Calculated properties

Compound & Symmetry & System & Theory & Result \\
\hline
Cu$_{9}$IrAg$_{2}$Ni$_{3}$ & No. 8 & - & HSE06 & net moment 0.2 μB per atom \\
TaSi2 & Pnma & on the lattice of MoSi2 & LAK & density of states within about 0.4 eV of the Fermi level 0.364 states/eV per atom \\